BaPbTa2S6 in P4/mmm
functional: WC
remark: doubtful: it includes the strain energy of another functional's geometry
formation energy: -1.1 eV per atom

Mo2CrN in P63/mmc
functional: mBEEF
remark: doubtful: it includes the strain energy of another functional's geometry
formation energy: 0.2 eV per atom

Cd3Zn3SeTe5 in P2/m
functional: r2SCAN
formation energy: -0.3 eV per atom

Sc4SnSbTe2 in P2/m
functional: r2SCAN
formation energy: -1.2 eV per atom

Ba2OSe in P4/nmm
functional: r2SCAN
formation energy: -2.6 eV per atom

YSc2InC in P4/mmm
functional: WC
remark: doubtful: it includes the strain energy of another functional's geometry
formation energy: -0.7 eV per atom

ordered Ni2In0.5Ga2.5 in Cm
functional: r2SCAN
remark: doubtful: it includes the strain energy of another functional's geometry
formation energy: -0.4 eV per atom

Ru2CuAl6 in C2/c
functional: r2SCAN
formation energy: -0.3 eV per atom

TiSnTaSe6 in P3m1
functional: optB88-vdW
remark: doubtful: it includes the strain energy of another functional's geometry
formation energy: -0.7 eV per atom

K2CaHfSe4 in P2/m
functional: r2SCAN
formation energy: -1.8 eV per atom

LaFeCN in P4/nmm
functional: BLYP
remark: doubtful: it includes the strain energy of another functional's geometry
formation energy: -0.6 eV per atom

WCo5PtAl in Amm2
functional: SOGGA
remark: doubtful: it includes the strain energy of another functional's geometry
formation energy: -0.2 eV per atom